Calculated properties

Compound & Method & Density [g/cc] & Atomic density (N) [atoms/nm³] & Mean coordination number (CN) of cations \\
\hline
SiTiON glass (33.9 at.% Si, 2.9 at.% Ti, 42.3 at.% O and 20.9 at.% N) & a learned potential & 2.632 & 76.883 & 4.051 \\